DFT results

At the DFT-r2SCAN level, CdAuAgSiS4 (space group I-4) (remark: doubtful: the cell and its end members may not have kept one structure) shows an enthalpy of mixing ΔH_mix from the I-42m end members Ag2CdSiS4 and Au2CdSiS4 of -0.524 meV/atom.